First-principles data

- anatase TiO2 with 4 Al for Ti and 2 O vacancies in 12 formula units, one quasi-random cell, stress-free, space group P1: r²SCAN+rVV10 (remark: not checked against measurements) mean titanium–ligand distance 1.905 Å, effective coordination number of Ti 5.1, mean aluminum–ligand distance 1.832 Å, effective coordination number of Al 4.8
- clean Cu(111), reaction C6H6N* + NH3 → aniline + NH2* at a full inhibitor layer of aniline (bound by aniline → C6H6N* + ½ H2; 5.4 per nm²), surface cell area 1.48 nm², p = 10 Pa: transition-state theory on r²SCAN+rVV10 (remark: this method missed its lab check on layers' densities and losses; the loss may only thin the layer; the reference surface relaxed to a lower form) log10 of the site-normalized net reaction rate in s⁻¹ at 150 °C, with competing channels neglected -5.9, log10 of the site-normalized net reaction rate in s⁻¹ at 250 °C, with competing channels neglected -4.5, log10 of the site-normalized net reaction rate in s⁻¹ at 350 °C, with competing channels neglected -3.5, log10 of the site-normalized net reaction rate in s⁻¹ at 450 °C, with competing channels neglected -2.7
- Al$_2$O$_3$ on In$_{0.5}$Ga$_{0.5}$As(001) with cation termination, Al atom (bonded to 5 O at 1.74 to 2.13 Å; 3.5 Å from the defect's centre; 5.2 Å into the amorphous Al2O3 from the interface) at an O vacancy (charge +2; 5.8 Å into the amorphous Al2O3 from the interface) in a stack: HSE06 ΔSCF (remark: atoms' shifts narrowly missed their lab check; one small model of the interface; the alloy is an ordered stand-in; atoms move off their sites; the frozen core made Al's shifts 12% off in test molecules) Al 2p binding energy shift with respect to the same atom without the defect 0.77 eV
- 4H-SiC (P63mc), interstitial Ni, 4H polytype, neutral, 1e20 defects/cm³, averaged over directions: r²SCAN + T-matrix and Boltzmann transport (remark: this method missed its lab check) lattice contribution to thermal conductivity at room temperature including boundary scattering with L$_b$ = 20 nm 26.5 W/m-K, lattice contribution to thermal conductivity at room temperature including boundary scattering with L$_b$ = 100 nm 59.1 W/m-K, lattice contribution to thermal conductivity at room temperature including boundary scattering with L$_b$ = 1000 nm 102 W/m-K
- otherwise H-passivated (110) surface of Ge, band of the Ge-H stretch of GeH bonded to three Ge (one mode per cell) at the reacting site before the step GeH4(g) → GeH3* + H* (at two bonded surface atoms (bare Ge and bare Ge)), supercell cross-section 1.4 nm²: rev-vdW-DF2 average length of the stretching bonds 1.566 Å
- dissociation of an isolated RhCl(OH) molecule into Rh(OH) and Cl⁻ upon capture of a free electron: r²SCAN-D4//ωB97X-D3(BJ) (remark: not checked against measurements) thermochemical threshold at 0 K 0.15 eV
- H atom transfer from adsorbed CH$_3$CH to the Al-terminated θ-CuAl$_2$(001) surface, leaving CH$_3$C*: r²SCAN+rVV10//rev-vdW-DF2 (remark: the same calculation in rev-vdW-DF2 missed its lab check; the surface itself rearranges) reaction barrier measured from the adsorbed reactant 1.56 eV
- cyclo[C(CH$_2$CH$_3$)CH$_2$CH$_2$CH$_2$CH]* to cyclo[C(CH$_2$CH$_3$)CH$_2$CH$_2$CHCH]* + H* over Ni-terminated δ-Ni$_2$Si(100) (axes b < a < c): r²SCAN+rVV10//rev-vdW-DF2 (remark: the same calculation in rev-vdW-DF2 missed its lab check) reaction barrier measured from the adsorbed reactant 0.87 eV, transition-state level on the energy profile, with the gas-phase reactant as zero -1.01 eV
- wurtzite indium mononitride (P6$_3$mc, No. 186), arsenic interstitial (As$_{i}$), chemical potentials referenced to the elemental phases: HSE06 (remark: an unsure finite-size correction; a lower state may be missing; not checked against measurements) defect formation energy at mid-gap 2.26 eV, thermodynamically stable charge state at E$_F$ = E$_{VBM}$ + E$_g$/2 3 e, formation energy (charge +3, Fermi level at VBM) 1.25 eV
- Mo(110), with half a layer of O in threefold hollows (2×1), I atom (bonded to Hf) of intact adsorbed HfI4, coverage 0.89 per nm²: r²SCAN ΔSCF on r²SCAN+rVV10 geometries (remark: not checked against measurements; a charge-transfer final state, so the main line may lie higher) ΔBE(I 3d5/2) vs. I bonded to Hf in HfI$_4$(g) (adsorbate-free surface work function Φ added) -1.92 eV, final-state effect on the I 3d5/2 core-electron binding energy shift from I bonded to Hf in gaseous HfI$_4$, with energy scales aligned by adding the adsorbate-free surface's work function -1.56 eV
- adlayer of RuCp on Ru/Si-terminated CsCl-type RuSi(110), cell cross-section 0.97 nm^2: rev-vdW-DF2 work function at an adsorbate density of 1.0 nm⁻² 4.22 eV, mean Bader charge per adsorbate at 1.0 per nm² -0.09 e, work function at an adsorbate density of 3.1 nm⁻² 3.53 eV, mean Bader charge per adsorbate at 3.1 per nm² -0.12 e, work function at an adsorbate density of 4.1 nm⁻² 3.56 eV, mean Bader charge per adsorbate at 4.1 per nm² -0.18 e
- 2H-molybdenum(IV) selenide (P6$_3$/mmc, No. 194), germanium substituting for molybdenum (Ge$_{Mo}$): r²SCAN+rVV10 with HSE06 band edges (remark: such peaks were too low in GaN) peak emission energy E$_{em}$ for electron capture at charge 0 (if radiative) 0.86 eV
- gas-phase dissociative ionization e⁻ + SiMe2(NMe2)2 → SiMe(NMe2)2⁺ + CH3 + 2 e⁻: r²SCAN-D4//ωB97X-D3(BJ) (remark: not checked against measurements) thermochemical threshold at 0 K 8.80 eV
- cobalt disilicide (Fm-3m, No. 225), fluorite-type structure, under a constant hydrostatic pressure of 8 GPa, in shear on (001) along [110], other stresses relaxed, stress and strain counted from the hydrostatic state: r2SCAN ε$_⊥$ (normal to the slip plane) at shear strain γ = 1.4% 0.0 %, ε$_⊥$ (normal to the slip plane) at shear strain γ = 3.5% -0.1 %, ε$_⊥$ (normal to the slip plane) at shear strain γ = 7% -0.4 %, ε$_⊥$ (normal to the slip plane) at shear strain γ = 10.5% -1.0 %
- CH$_3$NCHC(a) → CH$_2$NCHC(a) + H(a) on CoSi(100)-Co/Si: optB88-vdW//rev-vdW-DF2 (remark: not checked against measurements) energy change of the surface reaction, each species adsorbed on its own 0.94 eV
- the gas-phase dissociative ionization e⁻ + SiMeF → SiMe + F⁺ + 2 e⁻: ωB97M-V//ωB97X-D3(BJ) (remark: not checked against measurements) thermochemical threshold at 0 K 23.82 eV
- Hf–O cleavage reaction HfF$_3$–OSi(OH)$_3$ + H$_2$O$_2$ in water (hafnium silicate cluster model, O–O bond unbroken), 3 additional explicit waters, etchant concentration 1 mol/L, via initial coordination of the entering group to the metal: LC-ωPBE-D3(BJ)/SMD//B3LYP-D4 (remark: this method missed its lab check; the change with temperature is unreliable; the metal has fewer neighbors than in many solids, so may react far more easily than its film; the metal may hold too few waters; ωB97M-V's barriers on metals are below measured ones; forms with a further bridge, which can be much lower, were left out) per-bond log10 TST rate (rate in s⁻¹) for 1 M etchant at T = 80 °C 2.9
- reaction CoI(CO)$_3$(g) + e⁻ → CoI(CO)$_2$⁺(g) + CO(g) + 2e⁻: r²SCAN-D4//ωB97X-D3(BJ) (remark: not checked against measurements; a ground state's spin is unsure) thermochemical threshold at 0 K 9.98 eV
- the gas-phase reaction SiH3(OCH2CF3) → SiH2 + CF3CH2OH: transition-state theory on r²SCAN-D4//PBE0-D3(BJ) (remark: not checked against measurements; the saddle lies below the separated products) decadic logarithm of k∞ in s⁻¹ at a temperature of 200 °C -20.6, decadic logarithm of k∞ in s⁻¹ at a temperature of 300 °C -14.6, decadic logarithm of k∞ in s⁻¹ at a temperature of 400 °C -10.4
- interstitial O at the asymmetric 86° grain boundary (8 -9 1 5)/(4 -3 -1 -15) in hcp Ru, site ranked 105 of 143 from the most stable by a learned potential, 0.97 solute atoms per nm²: PBEsol (remark: not checked against measurements) impurity segregation energy from the most stable site in the ruthenium bulk (negative if the impurity is bound) -1.02 eV
- a-InGaZnO (In:Ga:Zn = 1:2:1), O atom (bonded to 2 Ga and 2 Zn; to 2 Ga and 1 Zn without the defect; 3.56 Å from the defect) at an O vacancy holding two H (charge +2; as one H on metal and a hydroxyl; the missing O was bonded to 1 In, 2 Ga and 1 Zn; nearest metals Ga at 1.7 Å, Ga at 2.2 Å, In at 2.4 Å, Zn at 2.5 Å and Zn at 3.6 Å): LAK on r²SCAN geometries (remark: such values missed their lab check; a learned potential made the glass) C_Q(¹⁷O) 3.96 MHz
- 4H-SiC (space group P6₃mc) with 0.781% of the Si atoms replaced by Sb (3.8×10²⁰ cm⁻³), ordered array of neutral impurities on hexagonal (h) sites, 4 nearest-neighbor C, pure host's r2SCAN lattice, local symmetry 3m, spin-orbit coupling neglected: r2SCAN (remark: not checked against measurements; another form is close in energy, and other methods may prefer it) E$_V$(doped) − E$_V$(undoped) with the host cores aligned -0.016 eV, retained spectral weight at the valence band maximum (VBM) 100 %, atom-projected weight of Sb at the valence band edge E$_V$ 0.2 %, conduction-band shift ΔE$_c$ relative to the undoped crystal, aligned at the host cores -0.040 eV, spectral weight retained by the conduction band edge 96 %, CBM weight on Sb 4.2 %
- cleavage of the NbF$_2$Cl–Cl bond in gas-phase NbF$_2$Cl$_2$: ωB97M-V//ωB97X-D3(BJ) (remark: not checked against measurements) ΔE$_{diss}$(0 K) 4.05 eV
- a-SiO$_2$ (4.1 OH/nm²), reaction O-H* + Mo(NtBu)2(NMe2)2 → O-Mo(NtBu)2(NMe2)* + HNMe2 (Mo(NtBu)2(NMe2)2 = bis(tert-butylimido)bis(dimethylamido)molybdenum) at a full inhibitor layer of (dimethylamino)trimethylsilane (bound by SiMe3(NMe2) + H* → SiC3H9* + C2H7N; 2.8 per nm²), surface cell area 1.45 nm², p = 10 Pa: transition-state theory on HSE06-D3(BJ)//r²SCAN+rVV10 (remark: not checked against measurements; one patch of a glass that a learned potential made; the slab has a lower form; with estimated vibrations) log10 of the site-normalized net reaction rate in s⁻¹ at 150 °C, with competing channels neglected -28.0, log10 of the site-normalized net reaction rate in s⁻¹ at 250 °C, with competing channels neglected -24.2, log10 of the site-normalized net reaction rate in s⁻¹ at 350 °C, with competing channels neglected -21.6